trigonal Br6KNaTe (P312) / r2SCAN+rVV10 / quadrupole coupling size (Na): 0.455 MHz / highest NQR line (Na): 0.228 MHz / field gradient Vzz (Te): 0.35 ×10²¹ V/m² / field gradient's asymmetry (Te): 0.00 / field gradient Vzz (Br): 39.1 ×10²¹ V/m² / field gradient's asymmetry (Br): 0.14
tetragonal Au4La2MgSi3 (P-4m2) / DFT (r2SCAN) / quadrupole coupling size (Mg): 3.52 MHz / highest NQR line (Mg): 1.06 MHz
Ba2AuAl2 (C2/c) / DFT (r2SCAN) / quadrupole coupling size (Al): 6.76 MHz / highest NQR line (Al): 1.93 MHz
rhombohedral BiSc2Se (R-3m) / DFT (r2SCAN) / quadrupole coupling size (Bi): 40.1 MHz / highest NQR line (Bi): 6.68 MHz / field gradient Vzz (Se): -3.26 ×10²¹ V/m² / field gradient's asymmetry (Se): 0.00
hexagonal CrMn3Sc2 (P63/mmc) / DFT (r2SCAN) / quadrupole coupling size (Cr): 11.6 MHz / highest NQR line (Cr): 6.14 MHz / field gradient Vzz (Mn): 2.79 ×10²¹ V/m² / field gradient's asymmetry (Mn): 0.40 / quadrupole coupling size (Mn): 22.3 MHz / highest NQR line (Mn): 6.49 MHz
tetragonal CoO7Rb2V2 (P-421m) / r2SCAN+U / quadrupole coupling size (Co): 62.1 MHz / highest NQR line (Co): 13.3 MHz / field gradient Vzz (V): 3.45 ×10²¹ V/m² / field gradient's asymmetry (V): 0.53 / quadrupole coupling size (V): 4.34 MHz / highest NQR line (V): 0.902 MHz
rhombohedral B2O6PuRb2 (R-3m) / r2SCAN+U / quadrupole coupling size (B): 2.62 MHz / highest NQR line (B): 1.31 MHz / field gradient Vzz (O): -6.72 ×10²¹ V/m² / field gradient's asymmetry (O): 0.64 / quadrupole coupling size (O): 4.16 MHz / highest NQR line (O): 1.17 MHz
orthorhombic lanthanum tantalate (Cmc21) / DFT (r2SCAN) / quadrupole coupling size (Ta): 737 MHz / highest NQR line (Ta): 157 MHz
monoclinic Ba2CeLi2Se5 (C2/m) / r2SCAN+rVV10 / quadrupole coupling size (Ba): 40.7 MHz / highest NQR line (Ba): 20.6 MHz / field gradient Vzz (Ce): -9.77 ×10²¹ V/m² / field gradient's asymmetry (Ce): 0.87
monoclinic BrRhSe (C2/m) / r2SCAN+rVV10 / quadrupole coupling size (Br): 78.7 MHz / highest NQR line (Br): 40.8 MHz
triclinic C12H8CuIN2 (P-1) / r2SCAN+rVV10 / quadrupole coupling size (I): 549 MHz / highest NQR line (I): 161 MHz
Rh2GaAs (P21/c) / DFT (r2SCAN) / quadrupole coupling size (As): 60.7 MHz / highest NQR line (As): 32.5 MHz
Li2NiSn3O8 (R-3m) / r2SCAN+U / quadrupole coupling size (Ni): 1.76 MHz / highest NQR line (Ni): 0.882 MHz / field gradient Vzz (Sn): 10.8 ×10²¹ V/m² / field gradient's asymmetry (Sn): 0.45
tetragonal BrCl2Cs2ISn (I4mm) / r2SCAN+rVV10 / quadrupole coupling size (Cl): 19.4 MHz / highest NQR line (Cl): 9.72 MHz
tetragonal Ga2ScTi2 (P4/mbm) / DFT (r2SCAN) / quadrupole coupling size (Ti): 16.5 MHz / highest NQR line (Ti): 3.44 MHz / field gradient Vzz (Ga): 4.72 ×10²¹ V/m² / field gradient's asymmetry (Ga): 0.68 / quadrupole coupling size (Ga): 19.5 MHz / highest NQR line (Ga): 10.5 MHz
monoclinic O5SiTiZn (Cc) / DFT (r2SCAN) / quadrupole coupling size (Ti): 14.0 MHz / highest NQR line (Ti): 2.93 MHz / field gradient Vzz (Si): -0.96 ×10²¹ V/m² / field gradient's asymmetry (Si): 0.28
NaPrO2 (I41/amd) / DFT (r2SCAN) / quadrupole coupling size (O): 1.15 MHz / highest NQR line (O): 0.314 MHz
hexagonal NiTaZn (P-62m) / DFT (r2SCAN) / quadrupole coupling size (Zn): 8.05 MHz / highest NQR line (Zn): 2.26 MHz
CaLa3Y3Se8 (R-3m) / r2SCAN+rVV10 / quadrupole coupling size (La): 8.45 MHz / highest NQR line (La): 1.70 MHz / field gradient Vzz (Y): 0.86 ×10²¹ V/m² / field gradient's asymmetry (Y): 0.40
orthorhombic As4Cs2GeMg3 (C222) / r2SCAN+rVV10 / quadrupole coupling size (Ge): 2.88 MHz / highest NQR line (Ge): 0.480 MHz / field gradient Vzz (As): 21.9 ×10²¹ V/m² / field gradient's asymmetry (As): 0.25 / quadrupole coupling size (As): 164 MHz / highest NQR line (As): 83.0 MHz
tetragonal RuTiZn (I4mm) / DFT (r2SCAN) / quadrupole coupling size (Ru): 157 MHz / highest NQR line (Ru): 47.2 MHz / field gradient Vzz (Zn): -3.62 ×10²¹ V/m² / field gradient's asymmetry (Zn): 0.00 / quadrupole coupling size (Zn): 10.7 MHz / highest NQR line (Zn): 3.21 MHz
orthorhombic chromium antimony triselenide (Pnma) / r2SCAN+rVV10 / quadrupole coupling size (Sb): 239 MHz / highest NQR line (Sb): 71.3 MHz
tetragonal AlLa2Pd4Sn3 (P-4m2) / DFT (r2SCAN) / quadrupole coupling size (Al): 3.98 MHz / highest NQR line (Al): 1.19 MHz
cubic CrCs2F6 (Fm-3m) / r2SCAN+U / quadrupole coupling size (Cr): 39.6 MHz / highest NQR line (Cr): 19.8 MHz / field gradient Vzz (F): 8.87 ×10²¹ V/m² / field gradient's asymmetry (F): 0.44